Calculated properties

Crystal & Space group & System & Method & Average DOS within approximately ±0.4 eV of the Fermi level [states/eV per atom] & DOS spin polarization near EF [%] & net spin magnetisation per cell [Bohr magnetons] & Highest spin moment of any atom [Bohr magnetons] \\
\hline
intermetallic MnCoPdNi & No. 131 & neutral antisite manganese on the cobalt sublattice, supercell of 32 atoms & r2SCAN & 0.593 & -40.78 & 54.01 & 3.760 \\
tungsten vanadium selenide W₃VSe₈ & No. 187 & iodine on the selenium site (site 3 of 4), on 1 of 24 sublattice sites & TM & 0.212 & -23.38 & 2.386 & 0.779 \\